formula; space group; system; functional; result
Li2 Ni1 Sb1; F-43m; -; r2SCAN; "mass per unit volume 5.67 g/cc; energy above the convex hull of competing phases 63 meV/atom; atomisation energy per atom 3.06 eV/atom; DOS at the Fermi level 0.39 per eV per atom"
Cl1 Nb1 O4; P21/m; -; r²SCAN+rVV10; static ε_r 31.5
S1 Ta1 Te1; P3m1; -; r²SCAN+rVV10; cell volume per atom 23.1 Å³/atom
Ag1 Li1 Te2; Pnma; spin-restricted; r²SCAN+rVV10; cell volume per atom 25.8 Å³/atom
CuCdSbSe4; I-4; -; r²SCAN+rVV10; formation enthalpy -0.30 eV/atom
Ba6 Pd1 Pt1; R-3; -; r2SCAN; "hyperbolic window width ΔE 0.00 eV; CIELAB chroma 16; L* colour parameter 79; color coordinate a* -8; CIE b* 13; minimum plasma energy over polarizations 1.93 eV"
Al2 Pd3; I4/mmm; -; isotropic Eliashberg theory in PBEsol; isotropic Eliashberg T_c 0.0 K
Ga1 O8 Sn2 Ta1; P2; -; HSE06; calculated VBM–CBM gap 4.53 eV